1. AsBaMg2Sb (No. 156): r2SCANh calculated electronic band gap 1.56 eV
2. scheelite-type zirconium germanate, biaxially strained by +1.5% in the (001) plane: DSH calculated electronic band gap 6.78 eV
3. HgGaTeI (P3m1): TASK calculated electronic band gap 1.76 eV
4. C4Si3Ti (No. 38), biaxially strained by -1% in the (001) plane: GGA-PBEsol calculated electronic band gap 1.34 eV